DFT results

amorphous SiO₂ with 4.1×10¹⁴ OH/cm², reaction [C4H9O3P]H* + Hf(NEtMe)4 → [C4H9O3P]Hf(NEtMe)3* + HNEtMe (Hf(NEtMe)4 = tetrakis(ethylmethylamido)hafnium) at a full inhibitor layer of butylphosphonic acid (bound by BuPO3H2 + OH* → PC4H10O3* + H2O; 3.4 per nm²), 1.45 nm² supercell, gas pressure 10 Pa
functional: transition-state theory on optB88-vdW//r2SCAN+rVV10
remark: not checked against measurements; a chelated product may be lower; one patch of a glass that a learned potential made; the slab has a lower form; with estimated vibrations
log10 of the rate coefficient for desorption of the gaseous product in s⁻¹ at 250 °C: 12.8

amorphous Si3N4 with 4.3 NH2 and 4.3 NH per nm², reaction [C4H11O3Si]* + Mo(CO)6 → [C4H11O3Si]Mo(CO)5* + CO at a full inhibitor layer of butyltrihydroxysilane (bound by Si(nBu)(OH)3 + NH2* → SiC4H11O3* + NH3; 3.4 per nm²), less one molecule per cell,, 1.16 nm² cell, gas at 10 Pa
functional: transition-state theory on optB88-vdW//r2SCAN+rVV10
remark: not checked against measurements; its edge-sharing tetrahedra may be unusually reactive; one patch of a glass that a learned potential made; the reference layer relaxed to a lower form; the separated products may be too high; the slab has a lower form; with estimated vibrations
log10 of the rate coefficient for desorption of the gaseous product in s⁻¹ at 250 °C: 12.5